Calculated properties

| compound | case | theory | shortest Al-Cu bond length at the antisite atom [Å] | shortest Al-Al bond length at the antisite atom [Å] | Voronoi cell volume of the Al antisite atom [Å3] |
|---|---|---|---|---|---|
| Al on the Cu sublattice at the metastable structure of the Σ5 (310)[001] symmetric tilt boundary in θ-CuAl$_2$ | most stable site, one antisite atom per 0.91 nm² | r2SCAN | 2.34 | 2.56 | 15.3 |